Calculated properties

1. initially clean Cu(111) surface with Cl at a coverage of 6.1 × 10¹⁴ cm⁻², recoil ejection of CuCl from the surface, kick along the outward normal to the group CuCl as a whole with ligands that it shared with its neighbours, which has 9 Cu-Cu and 2 Cl-Cu bonds to the surface and whose Cu lies 1.86 Å below the highest atom, 0.66 nm² cell at 0 K: RPBE on r²SCAN geometries (remark: the same calculation in r2SCAN missed its lab check on differences between elements' cohesive energies) frozen-fragment dissociation energy for loss of neutral CuCl 3.05 eV
2. Nb_2 on F-terminated TiN(111), F filling every site of the next N layer, lowest-energy isomer located, incl. any surface reaction: DFT (PBEsol) (remark: the same calculation in r2SCAN+rVV10 missed its lab check; it reacts with the surface, and a lower structure may well be missing; an idealized termination) E_b = [n E_adatom/slab − E_cluster/slab − (n − 1) E_slab]/n 1.45 eV, E_f/atom, referenced to the bulk metal 3.00 eV
3. bare monoclinic HfO2(-111), surface Hf atom (bonded to 6 O, and to Cl of the adsorbate; 1.1 Å below the adsorbate-free surface's top heavy atom; one of 2 alike) beside intact adsorbed TaCl5, coverage 0.76 per nm²: PBEsol ΔSCF on r²SCAN+rVV10 geometries (remark: its lab check passed, but had no case like this; less sure for a transition metal in a compound) ΔBE(Hf 4f7/2) vs. the substrate peak 0.09 eV
4. gaseous HfCp2(OH), name: bis(cyclopentadienyl)(hydroxo)hafnium: G0W0@ωB97X-D3(BJ)//ωB97X-D3(BJ) (remark: not checked against measurements) electron binding energy of occupied level 7, numbered downward from the highest with degenerate levels taken together 11.2 eV, electron binding energy of occupied level 8, numbered downward from the highest with degenerate levels taken together 13.0 eV, electron binding energy of occupied level 9, numbered downward from the highest with degenerate levels taken together 13.0 eV, electron binding energy of occupied level 10, numbered downward from the highest with degenerate levels taken together 13.7 eV, electron binding energy of occupied level 11, numbered downward from the highest with degenerate levels taken together 13.7 eV, electron binding energy of occupied level 12, numbered downward from the highest with degenerate levels taken together 15.4 eV
5. interstitial H near the interface of amorphous HfO2 on amorphous SiO2, 4.0 Å into the amorphous HfO2 from interface 1, bonded to 1 O at charge +2, bonded to 3 Hf at charge -1: hybrid DFT (HSE06) (remark: one site in one model; its depth differs with its charge; this method missed its lab check; includes rebonding) offset ΔQ of the potential energy minima in the configuration coordinate diagram, +1/-1 16.1 amu^½ Å
6. thermal ALD of MoSi2 on Mo/Si-terminated tetragonal MoSi2(110) from MoH2Cp2, then SiH4, then H2, doses: 10 Pa for 2 s then 100 Pa for 10 s then 100 Pa for 10 s, with 5 s purges: a mean-field microkinetic model on rev-vdW-DF2 (worse than guessing on published processes) (remark: this model missed its lab check; the precursor already loosens a ligand as it lands; the model has no sink for the precursor's carbon, so any that stays limits growth; no growth of MoSi2, with solid SiC favoured; that may be false, as this functional puts deposition too far uphill) net areal density of Mo atoms added per cycle at 400 °C 0.00 atoms/nm², net areal density of Si atoms added per cycle at 400 °C 0.00 atoms/nm²
7. ZrCl4 adsorbed on GaN(10-10), with one OH on each top Ga and one H on each top N, coverage 1.01 per nm², intact: r²SCAN+rVV10 min. d(Zr–O), adsorbate Zr to surface O 2.25 Å, shortest N-H···Cl hydrogen bond length, from surface H to acceptor Cl 2.52 Å, largest change in d(Zr–Cl) from the free to the adsorbed molecule 0.210 Å
8. F_O in amorphous In-Ga oxide (In:Ga = 2:1), O site originally coordinated by Ga (1.81 Å) and two In (2.14 and 2.28 Å): hybrid DFT (HSE06) (remark: a learned potential made the glass; not checked against measurements; one site in one model) Fermi level, counted upwards from the conduction band minimum, at which the ion takes two electrons and parts into a neutral O vacancy and a distant ion (charge +1) 0.97 eV
9. (0001)-oriented AlN with three-quarters of a monolayer of fluorine atoms, referenced to the topmost aluminum layer, surface Al atom (bonded to 3 N; 2.1 Å below the adsorbate-free surface's top heavy atom) beside intact adsorbed pyridine, adsorbate coverage of 1.00 per nm²: r²SCAN on r²SCAN+rVV10 geometries (remark: the slab has an unscreened polarization field; a bond of the surface opens) ground-state QTAIM charge of Al 2.37 e, Al Bader charge (core-hole state, incl. hole charge) 2.56 e
10. hydroxylated α-Al2O3(0001), with 15.3 bridging OH per nm², C atom (in a molecule with no bond to the surface; bonded to H, 2 C and Co; one of 5 alike) of intact adsorbed CoCp(CO)2, coverage 0.73 per nm²: r²SCAN ΔSCF on r²SCAN+rVV10 geometries (remark: its lab check passed, but had no case like this) C 1s binding energy (referenced to the vacuum level of the adsorbate-free surface, calibrated to one measured line) 290.01 eV
11. B3 aluminium arsenide, O on the As site, charge -1, Cs symmetry, atom: the defect's O, with 3 Al as neighbours: DFT (r2SCAN) largest principal self-force constant with all other atoms frozen 16.1 eV/Å², self-force constant along the middle principal axis with the rest of the lattice frozen 8.46 eV/Å², lowest eigenvalue of the single-atom Hessian (all other atoms frozen) 4.36 eV/Å²
12. Sn at the Σ11 (113)[1-10] STGB in fcc Rh, solute in place of Rh, solute density per area 2.78 nm⁻²: PBEsol + Landauer transport (remark: the same calculation in r2SCAN missed its lab check on pure metals' clean boundaries; may not be converged) RA_doped − RA_clean 0.203 fΩ m², areal resistance 0.404 fΩ m², mean electron reflectance 48.6 %, Landauer conductance divided by cross-sectional area 1.204 ×10¹⁵ S/m²
13. OH/H-terminated Si0.5Ge0.5(100) (OH on Si and H on Ge of each dimer, alternating sides along the row), surface O atom (bonded to H, and to Al of the adsorbate; accepting an H bond from O; 0.9 Å above the adsorbate-free surface's top heavy atom) beside reacted AlEt3 (split into C4H11AlO (with OH from the slab, with no bond to the surface) and C2H5 (on Si)), adsorbate coverage of 0.82 per nm²: PBEsol ΔSCF on r²SCAN+rVV10 geometries (remark: its lab check passed, but had no case like this; one random arrangement of the alloy; other products may be lower) O 1s binding energy (referenced to the vacuum level of the adsorbate-free surface, calibrated to one measured line) 536.35 eV
14. α-quartz GeO2 (P3121), Y on Ge's site, charge 0, spin 1/2, about C1 symmetry, nucleus: Ge with 4 O at 1.70 to 1.77 Å, 4.03 Å from the atom with the most spin: r²SCAN on HSE06 geometries (remark: a lower, rearranged state exists; the isotropic part lacks core polarization) isotropic ⁷³Ge hyperfine constant 2.96 MHz, anisotropic ⁷³Ge hyperfine coupling constant b (A∥ = a + 2b) -0.10 MHz
15. Te at the Se position paired with a vacancy of Se across the layer in a free-standing 2H-WSe2 monolayer: dielectric-dependent range-separated hybrid r²SCAN q at E_F = E_VBM + E_g/2 0.00 e, upper limit of the stable charge-state range 0.00 e, lower limit of the stable charge-state range -1 e
16. wurtzite zinc monoxide, Tc on the Zn site, net magnetization 2 μB (q = +3), 1 μB (q = +2): hybrid DFT (HSE06) (remark: the spin is unsure) transition level ε(+3/+2) measured from the VBM 1.31 eV, transition level ε(+3/+2) measured down from the CBM 1.23 eV
17. diamond (carbon), Ti at a substitutional site, net magnetization 1 μB (q = +1), 0 μB (q = 0): hybrid DFT (HSE06) (remark: such values missed their lab check) FWHM at 0 K of the luminescence from electron capture by a centre of charge +1 0.32 eV
18. amorphous In-Ga-Zn oxide (In:Ga:Zn = 2:1:1), Ga atom (bonded to 4 O; 3.75 Å from the defect) (the higher in coupling of 2 such) at an O vacancy holding one H (charge -1; as H on metal; the missing O was bonded to 2 In and 1 Ga; nearest metals In at 2.0 Å, In at 2.1 Å, Ga at 2.1 Å, Zn at 2.7 Å and Zn at 3.2 Å): LAK on r²SCAN geometries (remark: such values missed their lab check; a learned potential made the glass; it may ionize in a larger cell; metals trap two of the electrons, and in HSE06 such forms are almost never as stable as charge +1) nuclear quadrupole coupling constant C_Q of ⁷¹Ga 22.7 MHz
19. H/Ru(0001) (1 ML, fcc hollow), C atom (in C12H33HfN4, which has no bond to the surface; bonded to 3 H and N; C-N 1.46 Å) of reacted Hf(NEtMe)4 (turned into C12H33HfN4 (with H from the slab, with no bond to the surface)), adsorbate coverage of 0.63 per nm²: r²SCAN ΔSCF on r²SCAN+rVV10 geometries (remark: its lab check passed, but had no case like this; other products may be lower; the hole is probably overscreened in this small cell) C 1s binding energy (referenced to the Fermi level, calibrated to one measured line) 285.86 eV
20. aq. Cl2 oxidation of In(OH)2(H2O)-AsH2 (In-As bond, InAs cluster model), 3 extra explicit H2O, [etchant] = 1 M, multistep oxidation pathway: LC-ωPBE-D3(BJ)/SMD//B3LYP-D4 (remark: this method missed its lab check; includes the metal's uptake of water; the metal may hold too few waters) Gibbs energy of the first intermediate relative to the separated reactants (with the bond whole and a new group other than water on the metal after the oxidant has split, 25 °C) -269.6 kJ/mol, Gibbs energy of the second intermediate relative to the separated reactants (with the bond whole and a new group other than water on the metal after the oxidant has split, 25 °C) -263.2 kJ/mol
21. TS for inward diffusion of B at Al-terminated Al3Ti(110), boron coverage 1.4 nm⁻², connecting the most favorable sites at most 2.15 Å and 2.15–5 Å beneath the surface: rev-vdW-DF2 vibrational wavenumber of B in the frozen host (lower of two modes normal to the path) 499 1/cm, higher frequency of the two B modes orthogonal to the reaction coordinate in a rigid host 773 1/cm
22. V_O with 2 added F near the a-ZrO2/a-Al2O3 interface, at a depth of 0.1 Å in amorphous Al2O3 from interface 1: DFT (r2SCAN) (remark: one site in one model; a nearby site is lower; a lower state of another sort isn't counted; its depth differs with its charge; not checked against measurements) binding energy of 2 F relative to free atoms (positive = bound), in charge state 0 before and after 12.87 eV
23. hydroxylated MgO(111), with 13.1 bridging OH per nm², band of the bend of OH bonded to Hf and three Mg (one mode per cell) at the reacting site after the step O-H* + Hf(NMe2)4 → O-Hf(NMe2)3* + HNMe2, 0.9 nm² cell: r²SCAN+rVV10 (remark: such values missed their lab check in r2SCAN+rVV10; the product may have lower forms) band position (harmonic approximation) 831 1/cm, harmonic wavenumber after deuteration (H → D) 607 1/cm
24. HfZrO4 (hafnium zirconate) (Pc), Sr-Ta pair (Sr(Hf)–Ta(Hf)), polar orthorhombic phase, Hf and Zr in alternate (001) planes, charge -2, spin 1/2, about C1 symmetry, nucleus: O with 1 Ta at 2.13 Å, 2 Zr at 2.17 to 2.20 Å and 1 Hf at 2.24 Å, 2.13 Å from the atom with the most spin: PBEsol on HSE06 geometries isotropic ¹⁷O hyperfine constant A_iso 1.23 MHz, anisotropic ¹⁷O hyperfine coupling constant b (A∥ = a + 2b) -3.55 MHz, nuclear quadrupole coupling constant of ¹⁷O 0.93 MHz, site spin magnetisation (Voronoi-cell integration) 0.041 electrons
25. interstitial O near the interface of HfO2 on GaN(0001), 1.0 Å into the amorphous HfO2 from interface 1, the Ga face, (0001), of GaN against HfO2, bonded to 2 Ga + 1 N at charge +2, bonded to 1 Ga + 2 Hf at charge -2: hybrid DFT (HSE06) (remark: one site in one model; a metastable level; its depth differs with its charge; this method missed its lab check; includes rebonding) vertical transition level relative to the valence band maximum of GaN, q = +2 → +1 1.59 eV, ionic relaxation energy in charge state +1 after a vertical transition from charge state +2 0.93 eV, offset ΔQ of the potential energy minima in the configuration coordinate diagram, +2/+1 18.0 amu^½ Å
26. hydroxylated rutile SnO2(110) with 4.7 terminal OH and 4.7 μ-OH per nm², reaction O-H* + Sn(tBu)(NMe2)3 → O-Sn(tBu)(NMe2)2* + HNMe2 (first ligand exchange), cell cross-section 1.29 nm² parallel to the surface: HSE06-D3(BJ)//r²SCAN+rVV10 (remark: not checked against measurements; sensitive to the slab's thickness) adsorption energy prior to reaction, negative for binding -1.09 eV, ΔE_rxn from the separated reactants to the separated products -1.00 eV, reaction energy at the most stable site found, from separated reactants to separated products -1.34 eV, ΔE_rxn from the separated reactants to the adsorbed products, prior to desorption -1.74 eV, energy required to desorb the gaseous product 0.74 eV
27. amorphous phase of TiO2, reaction Ti-O + CH3OH → Ti-OCH3 + H-O of one molecule with one Ti-O bond, after reaction at a single typical 1.97 Å bond, target Ti originally 6-fold coordinated by O, leaving O 3-fold by Ti at 102° and 145° to the bond: r²SCAN+rVV10 (remark: a learned potential made the glass; other bonds change too; the attacked bond doesn't fully break) Bader effective charge of the Ti being attacked 2.33 e, atoms-in-molecules (AIM) net charge of the leaving oxygen -1.27 e, Bader effective charge of the O atom originating from the molecule -1.19 e, Bader effective charge of the H atom that undergoes transfer 0.64 e
28. the reaction CoCl2* → CoCl* + Cl* on Co/Si-terminated CoSi(100) precovered with 8.5 Cl per nm², 1.17 nm² cell: rev-vdW-DF2 (remark: this method missed its lab check on clean surfaces' barriers; the barrier may be too high, as the path starts above the reactants' lowest state; the surface itself rearranges; the layer rearranges into a higher form than its reference, and a lower one may exist; any barrier to entering the layer is left out; only an estimate, as no saddle converged) transition-state energy relative to the gas-phase reactant 0.08 eV
29. TiSi2 (titanium disilicide) (Fddd), freestanding 1.24-nm-thick (010)-oriented thin film, a the smallest lattice constant and c the largest, thickness 18 atomic layers, Si outermost on each face with the cut 0.72 Å above the next Ti layer, ordered one-sided adsorption of 4.9 Cl atoms per square nanometer on top, conduction parallel to [10-1] at 300 K: RPBE on rescaled r²SCAN geometries (remark: not checked against measurements) ballistic-limit G/W (chemical potential shift Δμ = -0.2 eV) 6.41 G₀/nm, ballistic-limit G/W (chemical potential shift Δμ = -0.1 eV) 5.89 G₀/nm, ballistic-limit G/W (chemical potential shift Δμ = +0.1 eV) 5.14 G₀/nm, ballistic-limit G/W (chemical potential shift Δμ = +0.2 eV) 5.00 G₀/nm
30. gaseous Hf2(C6H15NSi)2(NMe2)4 in the saturated vapor over solid Hf2(C6H15NSi)2(NMe2)4 (C6H15NSi has SMILES CC(C)(C)[Si](C)(C)[N-2]), crystalline molecular solid, P21/c symmetry, primitive-cell Z = 2: r²SCAN-D4//rev-vdW-DF2 (remark: the same calculation in rev-vdW-DF2 missed its lab check on differences between like compounds; melting and decomposition are ignored; this method overstates metal-organics' vapor pressures, on average over tenfold) mol. frac. at temp. where VP is 1 Torr 1
31. carbon-substituted ZrO2 in the antipolar orthorhombic Pbca structure (1.56% of anion sites substituted, compensating vacancies on 1.56% of oxygen sites), Zr32CO62 supercell, zero stress: DFT (LDA) (remark: not checked against measurements) pseudocubic short-axis length 4.994 Å, intermediate pseudocubic lattice parameter 5.054 Å, longest pseudocubic lattice constant 5.211 Å
32. bare Al(111), surface Al atom (bonded to 6 Al, and to N of the adsorbate; 0.7 Å above the adsorbate-free surface's top heavy atom) beside the adsorbed product of the step SiH3(NiPr2) → SiH3* + NiPr2*, coverage 0.91 per nm²: r²SCAN ΔSCF on r²SCAN+rVV10 geometries (remark: its lab check passed, but had no case like this; the product may have lower forms) Al 2p3/2 binding energy (referenced to the Fermi level, calibrated to one measured line) 72.69 eV, ΔBE(Al 2p3/2) vs. the substrate peak 0.04 eV, Al 2p3/2 initial-state shift vs. the substrate line -0.08 eV, final-state term of ΔE_B(Al 2p3/2) relative to the substrate peak 0.12 eV